DFT results

When the (210) surface of MgCd4O5 [I-4] (ending in O over MgCd4O3) is calculated with r2SCAN, the filled surface states above valence top is 0.12 eV and the tensile surface stress averaged over directions is -0.8 N/m.
When the (210) surface of AlF₃ (aluminum trifluoride) [Pm3̄m, no. 221] (top layer a half-occupied layer of AlF₂, then F) is calculated with r2SCAN, the outer atoms move out from slab middle (Al) is -0.83 Å.
We ran r2SCAN on the (100) TiTaN surface [Pnma, no. 62] (top layer a half-occupied layer of TiN, then TiN and, on the other side, top layer a half-occupied layer of TiN, then Ta) and found that its mean surface energy is 2.91 J/m² and its mean tensile surface stress averaged over directions is 2.7 N/m.
We ran r2SCAN with HSE06 band edges on Mn on Y's site in wakefieldite (YVO4) and found that its emission width at 300 K (electron capture at charge 0) is 0.75 eV.